Formula & Case & Theory & Minimum interatomic distance between Si of the adsorbed molecule and Cu of the substrate surface [Å] & Minimum interatomic distance between H of the adsorbed molecule and Cu of the substrate surface [Å] & Minimum interatomic distance between N of the adsorbed molecule and Cu of the substrate surface [Å] & Δd_max(Si–H)/d_0 upon adsorption [%] & Adsorbate net charge from Bader analysis [e] \\
\hline
Cu (111), bare & bis(diethylamino)silane adsorbed, in-plane cell area 1.48 nm² & r²SCAN+rVV10 & 2.33 & 1.62 & 2.26 & 11 & -0.02 \\